Computed values

Q: What does rev-vdW-DF2 give for the elementary step cyclo[CH2CH2CH2CH2CH2CH2CH2CH]* → cyclo[CH2CH2CH2CH2CH2CH2CHCH]* + H* on the Ir(100) surface (remark: this method missed its lab check)?
A: The activation barrier from the adsorbed reactant is 0.16 eV.

Q: What does HSE06 give for the W_{i} defect in orthorhombic Si2CN4 in Aea2 (remark: a lower state may be missing; spin-orbit coupling matters here, and is left out; less sure for a partly filled d or f shell; the host's gap may be too narrow; this method missed its lab check)?
A: The transition level above valence band (+2/+1) is 1.07 eV, the transition level below conduction band (+2/+1) is 4.72 eV, the transition level above valence band (+1/0) is 1.96 eV, the transition level below conduction band (+1/0) is 3.82 eV, the transition level above valence band (0/-1) is 4.09 eV and the transition level below conduction band (0/-1) is 1.69 eV.

Task: estimate the rev-vdW-DF2 result for the band of the bend of NH bonded to two Hf and Si (the higher in wavenumber of 2 such; one mode per cell) at the reacting site after the step N-H* + SiMe3(NMe2) → N-SiMe3* + HNMe2 on aminated monoclinic HfO2(001), with 3.8 bridging NH2 and 3.8 bridging OH per nm² (1.1 nm² cell) (remark: not checked against measurements; the product may have lower forms).
Answer: infrared intensity (per cell, field normal to the surface) 27 km/mol

Task: estimate the DD-PBE0 on HSE06 geometries result for Os on Ti's site in tetragonal SrTiO3 in I4/mcm (charge +2, spin 1, about C1 symmetry, nucleus: Sr with 12 O at 2.66 to 2.88 Å, 3.42 Å from the atom with the most spin, mean of 2 alike) (remark: some of the distortion may be the host's own).
Answer: quadrupole coupling eQVzz/h of ⁸⁷Sr 9.67 MHz and net spin on the atom (in its Voronoi cell) 0.002 electrons

Q: What does PBEsol on rescaled r2SCAN geometries give for a free-standing 1.83 nm thick (112) film of tetragonal intermetallic Al3Ti in I4/mmm (D0₂₂ structure, 8 atomic layers, 300 K, current along [11-1]) (remark: not checked against measurements; functionals differ widely on its moments)?
A: The ballistic conductance per width (Fermi level shifted by -0.2 eV) is 10.7 G₀/nm, the ballistic conductance per width (Fermi level shifted by -0.1 eV) is 8.92 G₀/nm, the ballistic conductance per width (Fermi level shifted by +0.1 eV) is 8.79 G₀/nm and the ballistic conductance per width (Fermi level shifted by +0.2 eV) is 8.21 G₀/nm.

Q: What does r2SCAN+rVV10 give for a gain peak (mostly the O-H stretch of weakly hydrogen-bonded OH bonded to Si) in the infrared difference spectrum (after less before, reacting groups only, field normal to the surface, 20 cm-1 line width) of the step O-HfCl3* + MeNH2 → O-HfCl2(NHMe)* + HCl (earlier: HfCl4 binds at O-H and loses Cl as HCl) on α-cristobalite SiO2(101) with 4.9 single silanols per nm² (1.6 nm² cell) (remark: such values missed their lab check in r2SCAN+rVV10; the product may have lower forms)?
A: The harmonic wavenumber is 3796 cm-1.

Task: estimate the PBE0-D3(BJ)/SMD//B3LYP-D4 result for aqueous Ta-O scission with H3PO4 as the etching species (TaO(OH)2-OTaO(OH)2 cluster for Ta2O5) (1 M etchant, 3 more waters treated explicitly, bond from the metal to the incoming group forms first) (remark: this method missed its lab check; includes the metal's uptake of water; the metal may hold too few waters; forms with a further bridge, which can be much lower, were left out).
Answer: Gibbs energy of the first intermediate relative to the separated reactants (with the bond whole and a new group other than water on the metal, 25 °C) -100.3 kJ/mol, Gibbs energy of the second transition state relative to the separated reactants (H transfer, 25 °C) -70.5 kJ/mol and Gibbs energy of the third transition state relative to the separated reactants (Ta-O breaks, 25 °C) -45.7 kJ/mol

Q: What does harmonic transition-state theory on r2SCAN+rVV10//rev-vdW-DF2 give for the reaction CH3CCH* → CH3CC* + H* on Al/Cu-terminated η2-CuAl(001) (axes b < c < a) (remark: the same calculation in rev-vdW-DF2 missed its lab check on barriers)?
A: The log10 of the forward rate constant in s⁻¹ (200 °C) is -2.4, the log10 of the forward rate constant in s⁻¹ (300 °C) is 0.3, the log10 of the forward rate constant in s⁻¹ (400 °C) is 2.3, the log10 of the backward rate constant in s⁻¹ (300 °C, per site at unit coverages) is 5.0 and the log10 of the reaction probability per collision from the gas (300 °C) is -0.4.

Q: What does transition-state theory on PBEsol give for an isolated W adatom on the single-layer Al0.75W0.25/Al(111) surface alloy (remark: not checked against measurements; the adatom is partly embedded, or the surface buckles under it; the added element's arrangement is assumed; the prefactor is assumed, and may be tenfold off)?
A: The rate per path of hopping in the easiest direction (25 °C) is 1.5e-25 s⁻¹, the rate per path of hopping in the easiest direction (100 °C) is 6.7e-18 s⁻¹, the rate per path of hopping in the easiest direction (250 °C) is 3.9e-09 s⁻¹ and the rate per path of hopping in the easiest direction (400 °C) is 0.00030 s⁻¹.

Q: What does r2SCAN give for Mo bulk diffusion in W (bcc) (remark: this method missed its lab check)?
A: The migration barrier of the pair of substitutional Mo and a vacancy on W sites is 1.89 eV.

Task: estimate the r2SCAN+rVV10 result for magnesium-doped wurtzite ZnS (41.7% of cation sites) (zero stress, single Zn28Mg20S48 SQS, lowest-energy unconstrained switching path found, 48 f.u. reversed) (remark: not checked against measurements).
Answer: switching barrier 70.4 meV per formula unit

Task: estimate the r2SCAN result for C on O's site with added H near the interface of amorphous Al2O3 on amorphous In3GaZn2O8 (0.3 Å into the amorphous Al2O3 from interface 1) (remark: one site in one model; a metastable level in HSE06; the glass itself may hold the carrier; the same calculation in HSE06 missed its lab check).
Answer: transition level above valence band of amorphous In3GaZn2O8 (0/-1) 0.96 eV

Task: estimate the PBEsol result for the N_{Te} defect in sphalerite ZnTe (charge state -1).
Answer: on-site force constant of N (in any direction) 12.7 eV/Å²

Task: estimate the PBEsol result for the band of the twist of CH2 bonded to two C (mixed with the wag of CH2 bonded to two C; C-C stretch of CH2 bonded to two C; the higher in wavenumber of 2 such; 2 modes per cell) at the reacting site after the step Ru(chd)(CO)3 → Ru(chd)(CO)2* + CO (chd = 1,3-cyclohexadiene) on hydroxylated α-Al2O3(0001), with 15.3 bridging OH per nm² (1.4 nm² cell) (remark: not checked against measurements; the product may have lower forms).
Answer: infrared intensity (per cell, field normal to the surface) 1.0 km/mol

Q: What does ωB97M-V/C-PCM//B3LYP-D4 give for the reaction in which HF cleaves the B–O bond of the borosilicate glass model fragment B(OH)2-OSi(OH)3 in an aqueous medium (1 explicit waters beyond the reactants, c(etchant) = 1 mol/L, associative) (remark: this method missed its lab check)?
A: The Gibbs energy barrier at 25 °C (largest rise from the reactants or any minimum reached first) is 76.9 kJ/mol and the log10 of the Eyring rate per bond in s⁻¹ (25 °C, 1 mol/L of etchant) is -0.7.

Q: What does r2SCAN give for interstitial H in cubic Sc2O3 in Ia-3 (net spin 0 μB at charge +1 and 1 μB at charge 0) (remark: one charge is never the lowest (negative U); one vibration describes it poorly; such barriers missed their lab check, and real ones can be far lower)?
A: The classical capture barrier from the configuration-coordinate curves (hole capture at charge 0) is 0.00 eV.